PBEsol run on Al3AsSb2 (P3m1) finished: formation enthalpy = -0.18 eV/atom
PBEsol run on In₂NP, (100) thin film, thickness: approx. 8 Å, indexing: ordered cell finished: a = 5.332 angstrom, b = 7.787 angstrom, ⟨d_NN⟩ = 2.211 angstrom, thickness d from the bottommost to the topmost atom = 6.708 angstrom
PBEsol run on LaNiSi (I4₁md, No. 109), Zn incorporated on the Ni sublattice, at a (001) biaxial strain of -1.5% (ordered structure's axes), site fraction 1/10 finished: a = 4.079 angstrom, length of lattice vector c = 14.14 angstrom, ⟨d_NN⟩ (dopant site, 3-fold coordination) = 2.431 angstrom, per-atom volume change ΔV/V_0 = 0.905 %
PBE run on TaCrMoC₃ (P3m1, No. 156), at a (0001) biaxial strain of +1% finished: a = 3.124 angstrom, length of lattice vector c = 7.282 angstrom